- ZnSiSb<sub>2</sub> (I-42d, #122): rev-vdW-DF2 hole effective mass m<sub>h</sub>* harmonically averaged over directions 0.056 mₑ, G<sub>Hill</sub> 29.15 GPa, Young's modulus (Voigt–Reuss–Hill average) 73.08 GPa, elastic modulus C<sub>11</sub> 76.83 GPa, elastic modulus C<sub>12</sub> 35.78 GPa, elastic modulus C<sub>13</sub> 35.99 GPa
- gamma-CsPbI3 (Pnma), +1% biaxial strain in the (001) plane: DFT-HSE06 theoretical direct band gap 3.291 eV, strain energy 0.485 meV atom⁻¹, direction-averaged in-plane stress σ<sub>ip</sub> (positive for tension) 0.165 GPa
- magnesium selenate (I-4, #82), -0.75% equibiaxial strain in (001): DFT-r2SCAN ε<sub>⊥</sub> (normal to the (001) plane) 0.853 %
- SrSnHgO2Br2 (Cm): DFT-r2SCAN ε(0) 17.9
- Mo<sub>9</sub>Ti<sub>2</sub>Ta (Immm, #71): PET-OMat-S (machine-learned potential) polycrystalline transverse sound velocity 2.799 km/s, Θ<sub>D</sub> (elastic) 371.8 K
- Zn<sub>2</sub>Lu<sub>2</sub>AsSbO<sub>2</sub> (P4mm, #99): DFT-PBEsol atomic volume 17.2 Å³/atom
- IrScSi (P-62m, #189): DFT-PBEsol mean density of states in a window of roughly ±0.2 eV centred on E<sub>F</sub> 0.312 states/eV per atom
- Bi2O2S (Pnnm), at 4 GPa: DFT-PBEsol (remark: doubtful) ε(0) 99.3